{"compound": "Lu4CO3", "space_group": "Cmmm", "method": "r2SCAN", "electronic density of states near the Fermi level (within about 0.2 eV) [states/eV per atom]": 0.253}
{"compound": "zirconium telluride Zr2Te", "space_group": "Cmcm", "system": "-3% biaxial strain in the (010) plane", "method": "HSEsol+SOC", "electronic density of states near the Fermi level (within about 0.2 eV) [states/eV per atom]": 0.412}
{"compound": "SrBa2YTe4", "space_group": "P2/m", "method": "HSE06", "electronic density of states near the Fermi level (within about 0.2 eV) [states/eV per atom]": 0.282, "Voigt–Reuss–Hill shear modulus [GPa]": 22.55, "Young's modulus E in the Hill approximation [GPa]": 56.66, "Poisson's ratio (Voigt–Reuss–Hill average)": 0.256, "longitudinal sound velocity vl (polycrystalline) [km s⁻¹]": 3.589, "aggregate shear-wave velocity VS [km s⁻¹]": 2.054}
{"compound": "intermetallic K4Au4SnPb", "space_group": "C2", "method": "AM05", "electronic density of states near the Fermi level (within about 0.2 eV) [states/eV per atom]": 0.286}
{"compound": "PtCoGeSi", "space_group": "Pmc21", "method": "HSE06", "electronic density of states near the Fermi level (within about 0.2 eV) [states/eV per atom]": 0.114}
{"compound": "AsTe", "space_group": "Fm-3m", "method": "OFR2", "electronic density of states near the Fermi level (within about 0.2 eV) [states/eV per atom]": 0.499, "avg. Fermi velocity vF [10⁵ m/s]": 15.31}
{"compound": "Pt3S3TeSe2", "space_group": "Cm", "system": "+1.6% biaxial strain in the (001) plane", "method": "PBEsol", "electronic density of states near the Fermi level (within about 0.2 eV) [states/eV per atom]": 0.155, "strain-induced change in total energy [meV per atom]": 4.178, "⟨σ∥⟩ (tension positive) [GPa]": 2.039}
{"compound": "intermetallic FePt4Pd4", "space_group": "I4/mmm", "method": "r2SCAN", "electronic density of states near the Fermi level (within about 0.2 eV) [states/eV per atom]": 0.822, "spin polarization around the Fermi energy [%]": -16.89, "largest local magnetic moment (spin contribution) [μ_B]": 3.530}
{"compound": "intermetallic MgZrCo2", "space_group": "Fm-3m", "system": "+3% biaxial strain in the (110) plane", "method": "r2SCAN", "electronic density of states near the Fermi level (within about 0.2 eV) [states/eV per atom]": 0.334, "avg. Fermi velocity vF [10⁵ m/s]": 3.157, "⟨σ∥⟩ (tension positive) [GPa]": 7.191}
{"compound": "titanium rhodium zinc germanide TiRh4Zn2Ge", "space_group": "P4/mmm", "system": "+2% biaxial strain in the (001) plane", "method": "WC", "electronic density of states near the Fermi level (within about 0.2 eV) [states/eV per atom]": 0.344}
{"compound": "Mo3Rh", "space_group": "Pm-3n", "system": "+1.5% biaxial strain in the (110) plane, other dimensions held", "method": "PBEsol", "electronic density of states near the Fermi level (within about 0.2 eV) [states/eV per atom]": 1.325, "strain-induced change in total energy [meV per atom]": 12.31, "⟨σ∥⟩ (tension positive) [GPa]": 8.749}
{"compound": "intermetallic Mn3Fe2Pd", "space_group": "P3m1", "system": "on the lattice of Mn3Fe2Ni", "method": "HSE06", "electronic density of states near the Fermi level (within about 0.2 eV) [states/eV per atom]": 0.406, "spin polarization around the Fermi energy [%]": -41.21, "largest local magnetic moment (spin contribution) [μ_B]": 4.200}